HfCuBi [Pmma] by r2SCAN+rVV10 -> monolayer thickness excluding van der Waals radii 6.68 Å, layer strain upon isolation from the bulk 0.0 %, centre-to-centre layer separation in the crystal 10.00 Å, min. interlayer contact length 3.90 Å
C20H12Cd3N14S6 [P-1] by r2SCAN+rVV10 -> monolayer thickness excluding van der Waals radii 4.65 Å, centre-to-centre layer separation in the crystal 5.42 Å, min. interlayer contact length 2.72 Å
LiInBr4 [C2/m] by r2SCAN+rVV10 -> monolayer thickness excluding van der Waals radii 3.16 Å, layer strain upon isolation from the bulk 0.0 %, centre-to-centre layer separation in the crystal 6.25 Å, min. interlayer contact length 3.85 Å
La8CN3 [C2/m] by r2SCAN+rVV10 -> monolayer thickness excluding van der Waals radii 2.85 Å, centre-to-centre layer separation in the crystal 6.64 Å, min. interlayer contact length 4.25 Å
MoTe2 [P2_1/m] by r2SCAN+rVV10 -> monolayer thickness excluding van der Waals radii 4.10 Å, centre-to-centre layer separation in the crystal 7.08 Å, min. interlayer contact length 3.99 Å
BiSbOSe2 [P4/nmm] by r2SCAN+rVV10 -> monolayer thickness excluding van der Waals radii 11.27 Å, layer strain upon isolation from the bulk -0.2 %, centre-to-centre layer separation in the crystal 14.32 Å, min. interlayer contact length 3.48 Å
HgI2 [P42/nmc] by r2SCAN+rVV10 -> monolayer thickness excluding van der Waals radii 3.59 Å, layer strain upon isolation from the bulk -1.2 %, centre-to-centre layer separation in the crystal 6.23 Å, min. interlayer contact length 4.12 Å
Sr2CaN [Immm] by r2SCAN+rVV10 -> monolayer thickness excluding van der Waals radii 3.48 Å, centre-to-centre layer separation in the crystal 6.62 Å, min. interlayer contact length 4.45 Å
NbS2 [R-3m] by r2SCAN+rVV10 -> monolayer thickness excluding van der Waals radii 3.05 Å, layer strain upon isolation from the bulk 0.2 %, centre-to-centre layer separation in the crystal 6.49 Å, min. interlayer contact length 3.43 Å
Co2PtSe6 [C2/m] by r2SCAN+rVV10 -> monolayer thickness excluding van der Waals radii 2.85 Å, centre-to-centre layer separation in the crystal 5.55 Å, min. interlayer contact length 3.42 Å
NiCoMnSe3 [P2_1/m] by r2SCAN+rVV10 -> monolayer thickness excluding van der Waals radii 3.28 Å, centre-to-centre layer separation in the crystal 6.06 Å, min. interlayer contact length 3.56 Å
BaSrRhCu [R3m] by r2SCAN+rVV10 -> monolayer thickness excluding van der Waals radii 3.88 Å, layer strain upon isolation from the bulk 0.9 %, centre-to-centre layer separation in the crystal 8.07 Å, min. interlayer contact length 4.78 Å
La6Co2Rh [P-31m] by r2SCAN+rVV10 -> monolayer thickness excluding van der Waals radii 2.85 Å, layer strain upon isolation from the bulk 1.3 %, centre-to-centre layer separation in the crystal 6.53 Å, min. interlayer contact length 4.19 Å
CoTaTe3 [P2_1/m] by r2SCAN+rVV10 -> monolayer thickness excluding van der Waals radii 4.38 Å, layer strain upon isolation from the bulk -0.4 %, centre-to-centre layer separation in the crystal 6.92 Å, min. interlayer contact length 3.84 Å
RbC4O3SF9 [P2_1/c] by r2SCAN+rVV10 -> monolayer thickness excluding van der Waals radii 16.12 Å, centre-to-centre layer separation in the crystal 16.33 Å, min. interlayer contact length 2.80 Å
NiGa2Se4 [P-3m1] by r2SCAN+rVV10 -> monolayer thickness excluding van der Waals radii 9.40 Å, layer strain upon isolation from the bulk 0.0 %, centre-to-centre layer separation in the crystal 12.69 Å, min. interlayer contact length 3.95 Å
BaSr3Ir2 [C2/m] by r2SCAN+rVV10 -> monolayer thickness excluding van der Waals radii 5.26 Å, centre-to-centre layer separation in the crystal 8.25 Å, min. interlayer contact length 4.11 Å
As2Se3 [P2_1/c] by r2SCAN+rVV10 -> monolayer thickness excluding van der Waals radii 2.84 Å, centre-to-centre layer separation in the crystal 5.00 Å, min. interlayer contact length 3.37 Å
SiSeS [P2_1/c] by r2SCAN+rVV10 -> monolayer thickness excluding van der Waals radii 3.47 Å, centre-to-centre layer separation in the crystal 6.33 Å, min. interlayer contact length 3.71 Å
ordered Zr0.5Ti0.5Te2 [C2/m] by r2SCAN+rVV10 -> monolayer thickness excluding van der Waals radii 3.53 Å, centre-to-centre layer separation in the crystal 6.67 Å, min. interlayer contact length 3.84 Å
MnSiS4 [C2/m] by r2SCAN+rVV10 -> monolayer thickness excluding van der Waals radii 2.62 Å, layer strain upon isolation from the bulk 0.0 %, centre-to-centre layer separation in the crystal 5.77 Å, min. interlayer contact length 3.67 Å
PdSe8Cl2 [Pbca] by r2SCAN+rVV10 -> monolayer thickness excluding van der Waals radii 6.49 Å, centre-to-centre layer separation in the crystal 6.83 Å, min. interlayer contact length 3.19 Å
NbAsO4 [P-1] by r2SCAN+rVV10 -> monolayer thickness excluding van der Waals radii 4.13 Å, centre-to-centre layer separation in the crystal 6.35 Å, min. interlayer contact length 3.27 Å
Mn(CO3)(SO4) [P2_1/m] by r2SCAN+U+rVV10 -> monolayer thickness excluding van der Waals radii 9.74 Å, centre-to-centre layer separation in the crystal 7.78 Å, min. interlayer contact length 2.82 Å
Sr2Ni2Si [R-3m] by r2SCAN+rVV10 -> monolayer thickness excluding van der Waals radii 4.92 Å, layer strain upon isolation from the bulk 0.5 %, centre-to-centre layer separation in the crystal 9.01 Å, min. interlayer contact length 4.00 Å
NbSe2Br2 [P-1] by r2SCAN+rVV10 -> monolayer thickness excluding van der Waals radii 4.37 Å, centre-to-centre layer separation in the crystal 6.67 Å, min. interlayer contact length 3.60 Å
AuAsO4 [Cc] by r2SCAN+rVV10 -> monolayer thickness excluding van der Waals radii 3.76 Å, centre-to-centre layer separation in the crystal 5.28 Å, min. interlayer contact length 2.76 Å
BaGeF4 [P4/nmm] by r2SCAN+rVV10 -> monolayer thickness excluding van der Waals radii 7.92 Å, layer strain upon isolation from the bulk -0.2 %, centre-to-centre layer separation in the crystal 10.30 Å, min. interlayer contact length 3.37 Å
ordered VTe0.5Se1.5 [Pm] by r2SCAN+rVV10 -> monolayer thickness excluding van der Waals radii 3.36 Å, centre-to-centre layer separation in the crystal 6.14 Å, min. interlayer contact length 3.53 Å
Al(HPO4)(H2PO4)·H2O [P21/c] by r2SCAN+rVV10 -> monolayer thickness excluding van der Waals radii 9.42 Å, centre-to-centre layer separation in the crystal 7.24 Å, min. interlayer contact length 1.60 Å
TiP2S6 [R3] by r2SCAN+rVV10 -> monolayer thickness excluding van der Waals radii 3.21 Å, layer strain upon isolation from the bulk 0.3 %, centre-to-centre layer separation in the crystal 6.36 Å, min. interlayer contact length 3.68 Å
C6H4CuN6O4 [C2/m] by r2SCAN+rVV10 -> monolayer thickness excluding van der Waals radii 11.18 Å, centre-to-centre layer separation in the crystal 8.94 Å, min. interlayer contact length 2.45 Å